First-principles data

Task: estimate the r2SCAN+rVV10 result for Al0.75Sc0.25N:Ca,Ti (8.33 and 8.33 cat%, respectively), layered hexagonal structure with the layers fixed flat (0 GPa, Al28Sc12Ti4Ca4N48 quasirandom supercell, single configuration) (remark: the same calculation in HSE06 missed its lab check).
Answer: theoretical bandgap energy (counting any defect levels) 1.29 eV

Task: estimate the DFT-PBEsol result for tetragonal (P42/nmc) ZrO2 with V on 6.25% of the cation sites and N on 3.12% of the anion sites (stress-free, one quasi-random Zr30V2O62N2 cell) (remark: not checked against measurements).
Answer: theoretical bandgap energy (counting any defect levels) 2.59 eV

Task: estimate the DFT-HSE06 result for tetragonal (P42/nmc) HfO2 with C on 1.56% of the anion sites and compensating vacancies on 1.56% of the O sites (stress-free, Hf32CO62 cell) (remark: not checked against measurements; the tetragonal cell is distorted, and is tetragonal only on average).
Answer: theoretical bandgap energy (counting any defect levels) 4.31 eV

Task: estimate the HSE06 on r2SCAN+rVV10 geometries result for arsenic-substituted Al0.67Sc0.33N in the wurtzite structure at an anion-site concentration of 4.17% (unstressed, one Al32Sc16N46As2 SQS, uniform polarity inversion across the flat-layer hexagonal state).
Answer: theoretical bandgap energy (at the transition state) 2.54 eV

Task: estimate the rev-vdW-DF2 result for 2L MoSSe (SMoSe–SeMoS, AbA BcB stacking) (ε_biaxial = -2%, registry given bottom first, anions in caps) (remark: not checked against measurements).
Answer: theoretical bandgap energy 1.34 eV

Task: estimate the DD-PBE0 on r2SCAN+rVV10 geometries result for a perovskite (SrHfO3)_8 cell with 1 O missing and In occupying 2 of the Hf positions (unstressed, most stable arrangement identified, Pm space group) (remark: not checked against measurements).
Answer: theoretical bandgap energy 4.28 eV

Task: estimate the HSE06 on r2SCAN+rVV10 geometries result for t-Hf0.5Zr0.5O2:Ba (P42/nmc) with 3.12% Ba on the cation sublattice and 1.56% charge-compensating V_O on the O sublattice (lattice-matched to the polar phase's (111) plane under -2% biaxial strain, own minimum-energy orientation, cation disorder from a single Zr16Hf15BaO63 SQS) (remark: not checked against measurements; the tetragonal cell is distorted, and is tetragonal only on average).
Answer: theoretical bandgap energy (counting any defect levels) 5.64 eV

Task: estimate the HSE06 on r2SCAN+rVV10 geometries result for polar orthorhombic HfO2 with Ce substituting for 6.25% of the cations ((001) film, +1% biaxial strain, Hf30Ce2O64 SQS cell, homogeneous polarization switching via the tetragonal phase) (remark: the tetragonal structure is distorted).
Answer: theoretical bandgap energy (at the transition state) 4.07 eV

Q: What does DFT (LDA) give for polar orthorhombic (Pca21) ZrO2 with Al on 6.25% of the cation sites and compensating vacancies on 1.56% of the O sites, with the dopants filling adjacent cation planes in turn, normal to the polar phase's b axis (stress-free, Zr30Al2O63 cell) (remark: not checked against measurements)?
A: The theoretical bandgap energy (counting any defect levels) is 3.64 eV.

Q: What does HSE06 on r2SCAN+rVV10 geometries give for polar orthorhombic ZrO2 with Ce substituting for 12.5% of the cations ((111) film, 0% biaxial strain, Zr28Ce4O64 SQS cell, homogeneous polarization switching via the tetragonal phase)?
A: The theoretical bandgap energy (at the transition state) is 4.01 eV.

Task: estimate the DFT-r2SCAN result for antipolar orthorhombic (Pbca) HfO2 with Y on 6.25% of the cation sites and compensating vacancies on 1.56% of the O sites (clamped to the polar phase's (111) plane at +2% biaxial strain, in its own lowest orientation, one quasi-random Hf30Y2O63 cell) (remark: not checked against measurements).
Answer: theoretical bandgap energy (counting any defect levels) 4.55 eV

Task: estimate the HSE06 on r2SCAN+rVV10 geometries result for polar Pca2₁ HfO2 containing Al on 12.5% of cation sites together with compensating O-site vacancies on 3.12% of O sites ((001)-oriented film at -2% biaxial strain, single Hf28Al4O62 special quasirandom structure, lowest unconstrained polarization-switching path found for 32 formula units) (remark: a more distorted form of the stress-free polar phase is lower).
Answer: theoretical bandgap energy (at the transition state) 5.61 eV

Task: estimate the HSE06 on r2SCAN+rVV10 geometries result for a bilayer of GaSe-type Ga2SSe (S-Ga-Ga-Se from the bottom) on HfS2 in AbC AccA stacking (site order bottom to top, uppercase = anion, coherently strained layers) (remark: not checked against measurements).
Answer: theoretical bandgap energy 1.66 eV

Task: estimate the HSE06 on r2SCAN+rVV10 geometries result for AlN:Mg,W (25 and 8.33 cat%, respectively), layered hexagonal structure with the layers fixed flat (0 GPa, Al32Mg12W4N48 quasirandom supercell, single configuration) (remark: this method missed its lab check; a structure has almost no gap, so the k-mesh may be too coarse).
Answer: theoretical bandgap energy (counting any defect levels) 0.51 eV

Task: estimate the HSE06 on r2SCAN+rVV10 geometries result for a HfSSe (S-Hf-Se from the bottom) on ZrS2 bilayer with both layers on AbC sites (site order bottom to top, uppercase = anion, coherently strained layers) (remark: not checked against measurements).
Answer: theoretical bandgap energy 1.25 eV

Task: estimate the DFT (LDA) result for Mg:Hf0.75Zr0.25O2 in the antipolar Pbca phase, 3.12 cation% Mg, with compensating V_O on 1.56% of O sites (0 GPa, Hf23Zr8MgO63 quasirandom supercell, single configuration) (remark: not checked against measurements).
Answer: theoretical bandgap energy (counting any defect levels) 3.83 eV

Task: estimate the DFT-HSE06 result for tetragonal (P42/nmc) ZrO2 with Sr on 6.25% of the cation sites and Nb on 12.5% of the cation sites (stress-free, one quasi-random Zr26Nb4Sr2O64 cell) (remark: not checked against measurements; the tetragonal cell is distorted, and is tetragonal only on average).
Answer: theoretical bandgap energy (counting any defect levels) 4.91 eV

Q: What does HSE06 on r2SCAN+rVV10 geometries give for the P21/c monoclinic phase of Hf0.75Zr0.25O2 with Si dopants occupying 6.25% of cation sites (0 GPa, Hf23Zr7Si2O64 quasirandom supercell, single configuration) (remark: not checked against measurements)?
A: The theoretical bandgap energy (counting any defect levels) is 5.70 eV.

Task: estimate the HSE06 on r2SCAN+rVV10 geometries result for wurtzite Al0.75Sc0.25N with 4.17% Ca and 4.17% Hf on the cation sublattice (0 GPa, Al32Sc12Hf2Ca2N48 quasirandom supercell, single configuration) (remark: this method missed its lab check).
Answer: theoretical bandgap energy (counting any defect levels) 4.25 eV

Task: estimate the DD-PBE0 on r2SCAN+rVV10 geometries result for rocksalt MgO with 2 Nb_Mg and 6 Li_Mg per 16 f.u. (lowest arrangement found, stress-free, space group Fmmm) (remark: not checked against measurements).
Answer: theoretical bandgap energy 5.71 eV

Q: What does DFT-r2SCAN give for layered hexagonal (held flat) AlN with Y on 8.33% of the cation sites, with the dopants filling adjacent basal planes in turn (stress-free, Al44Y4N48 cell) (remark: the same calculation in HSE06 missed its lab check)?
A: The theoretical bandgap energy (counting any defect levels) is 3.14 eV.

Q: What does HSE06 on r2SCAN+rVV10 geometries give for wurtzite AlN with Be on 16.7% of the cation sites and Sn on 16.7% of the cation sites (stress-free, one quasi-random Al32Be8Sn8N48 cell) (remark: this method missed its lab check)?
A: The theoretical bandgap energy (counting any defect levels) is 3.20 eV.

Q: What does DFT-r2SCAN give for t-HfO2:Ca (P42/nmc) with 6.25% Ca on the cation sublattice and 3.12% charge-compensating V_O on the O sublattice (lattice-matched to the polar phase's (111) plane under -2% biaxial strain, own minimum-energy orientation, cation disorder from a single Hf30Ca2O62 SQS) (remark: not checked against measurements; the tetragonal cell is distorted, and is tetragonal only on average)?
A: The theoretical bandgap energy (counting any defect levels) is 4.61 eV.

Task: estimate the DFT (LDA) result for parallel-stacked bilayer GaSe in the AbbA BccB configuration (at 1 GPa vertical pressure, sites listed from the bottom up, capitals for anions) (remark: not checked against measurements).
Answer: theoretical bandgap energy 1.49 eV

Q: What does HSE06 on r2SCAN+rVV10 geometries give for polar orthorhombic (Pca21) ZrO2 with La on 6.25% of the cation sites and Nb on 6.25% of the cation sites ((001) film at -2% biaxial strain, one quasi-random Zr28La2Nb2O64 cell, lowest unconstrained path found for polarization reversal in 32 formula units)?
A: The theoretical bandgap energy (at the transition state) is 4.67 eV.

Task: estimate the HSE06 on r2SCAN+rVV10 geometries result for polar orthorhombic (Pca21) Hf0.5Zr0.5O2 with Ge on 6.25% of the cation sites and Ti on 6.25% of the cation sites (stress-free, one quasi-random Hf14Zr14Ge2Ti2O64 cell, uniform polarization reversal with oxygen crossing the cation planes, through Pbcm).
Answer: theoretical bandgap energy (at the transition state) 4.80 eV

Task: estimate the HSE06 on r2SCAN+rVV10 geometries result for wurtzite GaN with 16.7% Mg and 16.7% Hf on the cation sublattice ((0001)-oriented film at +2% biaxial strain, single Ga32Mg8Hf8N48 special quasirandom structure, lowest unconstrained polarization-switching path found for 48 formula units).
Answer: theoretical bandgap energy (at the transition state) 2.68 eV

Task: estimate the HSE06 on r2SCAN+rVV10 geometries result for monoclinic P21/c ZrO2 with 12.5% cation-site Gd doping and 3.12% of O sites vacant for charge compensation (lattice-matched to the polar phase's (001) plane under +2% biaxial strain, own minimum-energy orientation, cation disorder from a single Zr28Gd4O62 SQS) (remark: not checked against measurements; 4f levels left out).
Answer: theoretical bandgap energy (counting any defect levels) 5.10 eV

Q: What does DFT-PBEsol give for t-Hf0.25Zr0.75O2:Mg (P42/nmc) with 6.25% Mg on the cation sublattice and 3.12% charge-compensating V_O on the O sublattice (0 GPa, Zr23Hf7Mg2O62 quasirandom supercell, single configuration) (remark: not checked against measurements)?
A: The theoretical bandgap energy (counting any defect levels) is 4.10 eV.

Q: What does HSE06 on r2SCAN+rVV10 geometries give for polar Pca2₁ ZrO2 with cation-site fractions of 3.12% La and 3.12% V (zero stress, single Zr30LaVO64 SQS, lowest-energy unconstrained switching path found, 32 f.u. reversed)?
A: The theoretical bandgap energy (at the transition state) is 3.77 eV.

Q: What does DFT-HSE06 give for monoclinic (P21/c) HfO2 with Al on 3.12% of the cation sites and P on 3.12% of the cation sites (stress-free, one quasi-random Hf30AlPO64 cell) (remark: not checked against measurements)?
A: The theoretical bandgap energy (counting any defect levels) is 5.83 eV.

Task: estimate the HSE06 on r2SCAN+rVV10 geometries result for Ruddlesden-Popper Ba4Hf3O10 ((001) film at -2% biaxial strain, space group Cmce) (remark: not checked against measurements).
Answer: theoretical bandgap energy 5.23 eV